First-principles data

## hexagonal ZnCaGeSe3 (space group P-6)
DFT-LDA results
remark: doubtful: it includes the strain energy of another functional's geometry
heat of formation: -0.58 eV per atom